DFT results

Task: estimate the r2SCAN result for BeHg3Te2S2 [#35].
Answer: highest Gamma-point phonon wavenumber of the calculated cell 545.8 cm^-1

Task: estimate the PBEsol result for ordered Zn0.5Hg0.5Se [#65].
Answer: highest Gamma-point phonon wavenumber of the calculated cell 216.4 cm^-1 and ΔE_mix vs. P42/mnm HgSe and P42/mnm ZnSe 15.47 meV per atom